formula  symmetry  system  functional  remark  result
Sr2Cd2As3  C2/m  -  PBEsol  -  mean atomic volume 26 Å³ per atom
ordered Ta0.5Nb0.5C  P-3m1  -  r²SCAN  -  mean atomic volume 13 Å³ per atom
Al2Cu3La  P6/mmm  at the lattice parameters of LaAg3Al2  vdW-DF-cx  -  density of electronic states g(E) within roughly 0.2 eV on either side of the Fermi level 0.551 states/eV per atom
PtSn2TaS8  P2/m  biaxially strained by -1% in the (001) plane  rev-vdW-DF2  doubtful: the average over energy may be far from the value at the Fermi level itself, and can even change the other way  density of electronic states g(E) within roughly 0.4 eV on either side of the Fermi level 0.249 states/eV per atom
RuMo4Ti5  P4/mmm  -  PBEsol  -  mean atomic volume 15 Å³ per atom
Sn3Mg4S7  Imm2  -  r²SCAN  -  calculated minimum direct band gap 0.859 eV
Heusler AlRu2Ti  Fm-3m  -  PBEsol  -  formation energy from the elements -0.7 eV atom⁻¹
Sn7Ni2La3  Cmmm  under uniaxial strain of -2.4% in the [010] direction  PBEsol  -  density of electronic states g(E) within roughly 0.4 eV on either side of the Fermi level 0.425 states/eV per atom; uniaxial stress σ (positive in tension) -3.037 GPa
Pb2Sn2CdS5  R3m  -  PBEsol  doubtful: the gap is so narrow that the bands may be crossed or inverted  calculated minimum direct band gap 0.080 eV
K2LiGaF6  Fm-3m  at 5 GPa  PBEsol  doubtful  directionally averaged hole effective mass (harmonic mean) 2.384 m_e
MnSe  P-3m1  -1% biaxial strain in the (0001) plane  PBEsol+DMFT  -  largest persistent d-electron local moment in the paramagnet 4.741 Bohr magnetons; largest instantaneous d-shell moment m_inst 4.767 Bohr magnetons
BaSbH  P1  biaxially strained by -3% in the (010) plane  PBEsol  -  a 5.203 Å; unit cell dimension b 5.508 Å; c lattice constant 6.344 Å; theoretical density 5.391 g/cm³; average nearest-neighbor distance 2.121 Å; shortest Sb–neighbor distance in the first coordination shell 2.730 Å
Li4HF3  Pm-3m  -  evGW0@PBEsol  -  calculated energy band gap 11.2 eV
Al2Zr5Ge3  R-3m  -  PET-OMat-S (machine-learned potential)  -  bulk modulus 91 GPa
In3Ga3P5As  P3m1  -2% uniaxial strain along [1-100]  optB88-vdW  -  calculated energy band gap 0.5 eV
Sc2Ca2O5  Pbam  at 6 GPa  r²SCAN  -  mean atomic volume 12 Å³ per atom
Cu3Au4  I4/mmm  -  optB88-vdW  -  density of electronic states g(E) within roughly 0.2 eV on either side of the Fermi level 0.295 states/eV per atom
TiVRh  P2/c  +1.5% biaxial strain in the (001) plane  PBEsol  -  density of electronic states g(E) within roughly 0.4 eV on either side of the Fermi level 1.063 states/eV per atom; total energy per atom referenced to zero strain 5.473 meV/atom; mean in-plane stress σ∥ (positive = tensile) 4.057 GPa
YSc4AlN6  P3m1  -  r²SCAN  -  directionally averaged hole effective mass (harmonic mean) 0.411 m_e; Voigt–Reuss–Hill shear modulus 144.8 GPa; Hill-averaged Young's modulus 353.0 GPa; c11 407.1 GPa; c12 122.0 GPa
BaRu2AsP  I4mm  -  PET-OMAD-S (machine-learned potential)  without LO-TO splitting  ω_max(Γ) 364 cm^-1
LuAgRb2F6  Fm-3m  -  PBEsol  -  bulk modulus 47 GPa
strontium zirconate (SrZrO3)  Cmcm  [100], [001] shear strain component = +3.6%  HSE06  -  calculated minimum direct band gap 5.075 eV; total energy per atom referenced to zero strain 5.009 meV/atom; tangential stress 3.212 GPa
Bi2SbGaSe6  R3m  -  rVV10  doubtful: the gap is so narrow that the bands may be crossed or inverted  calculated minimum direct band gap 0.293 eV
Sn4Pt3RhLa2  P-4m2  -  r²SCAN  doubtful  density of electronic states g(E) within roughly 0.2 eV on either side of the Fermi level 0.571 states/eV per atom